[r²SCAN] monoclinic Ni8PtCo4 (C2/m), (110) face, d_slab = 9.6 Å: avg. NN distance r_NN = 2.396 angstrom, height difference between the highest and lowest nuclei in the film = 8.979 angstrom, minimum atomic pair distance r_min = 2.318 angstrom